First-principles data

compound  symmetry  system  theory  result  lab value
InMg₂AsTe₂  Cmc2₁  Hf dopant on an In site (Hf_In)  the study of a defect in HSE06 (with r2SCAN+rVV10's lattice and size correction)  Hf's donor level below the conduction-band bottom, by HSE06 0.34 eV; defect's deepest level by HSE06, from the nearer band edge 0.34 eV  -
double perovskite strontium nickel tungstate  I4/m  -  r²SCAN  magnetic moment 0.00 μB per atom  -
Ta₂ScN (110)  I4/mmm  -  r²SCAN  surface energy 2.02 J/m²  -
Sn₆InAuBi₄Y₄O₂₈  P1  -  r2SCANh  calculated band gap 2.55 eV  -
Al₃Zr₃C₅  P6₃/mmc  neutral missing Al atom (v_Al)  r²SCAN  change of the net moment by a vacancy 0.00 μB  -
ReSi₁₅N₃₂  R3̄  -  r²SCAN  volume 7.5 Å³ per atom  -
NaZn13-type Cu₁₃La  -  -  r²SCAN  volume 13.5 Å³ per atom  -
BeTa₃B₅  P6̄2m  -  r²SCAN  magnetic moment 0.00 μB per atom  -
BAs  R3m  -  r2SCAN+rVV10  density 5.24 g/cm³; energy above competing phases 12 meV/atom; cohesive energy 4.79 eV/atom  BAs (F-43m): density 5.22 g/cm³
TiV4MoO9  P3  -  HSE  largest atomic moment 1.92 μB; magnetisation 0.15 T; lead of parallel spins over the best other order -148.5 meV per magnetic atom  -
ZnCN2  I-4m2  -  r²SCAN  density 3.36 g/cm³; energy above competing phases 5 meV/atom; cohesive energy 4.80 eV/atom  -
Fe2Co2NiAl5  R-3m  -  r²SCAN  formation energy -0.43 eV per atom  -
ordered Sc₀.₅Al₀.₅N  P6₃mc  -  HSE  calculated band gap 4.16 eV  -
Pt₃Ta (021)  Pmmn  -  r²SCAN  surface energy 2.30 J/m²  -
Ba₆Ti₃O₁₄  C2/c  -  r2SCAN+rVV10  volume 14.4 Å³ per atom  -
ordered Hf₂.₅Ti₈.₅SbO₂₄  P1  -  HSE  volume 10.8 Å³ per atom  -